Computed values

formula, symmetry, method, density of states within about 0.2 eV of the Fermi energy [states/eV per atom], avg. Fermi velocity v_F [10⁵ m/s]
ZrNbMo, P3m1, HSE06 hybrid DFT, 0.674, 5.545
TaNbMoNi, "F-43m, #216", MS2, 1.131, 3.147